compound  case  method  remark  defect-induced N 1s BE shift without final-state effects (one atom 3.2 Å from the defect center, lower signed value of the 2 site types there) [eV]  defect-induced ΔEB(N 1s) (initial state, one atom 3.2 Å from the defect center, higher of 2 distinct values there) [eV]  defect-induced initial-state Si 2p CLS of a single atom at 3.3 Å from the centre of the defect [eV]  defect-induced initial-state N 1s CLS of a single atom at 3.3 Å from the centre of the defect [eV]
Si3N4 on polar GaN surfaces  N vacancy (charge +3; 5.1 Å into the amorphous Si3N4 from the interface at the Ga face (0001) of GaN; nearest its centre are N at 2.6 Å, Si at 2.7 Å and N at 2.8 Å) in a stack  PBEsol on HSE06 geometries  atoms' shifts narrowly missed their lab check; one small model of the interface; includes a wider rearrangement of the stack; a lower structure may be missing  1.17  1.29  0.89  1.25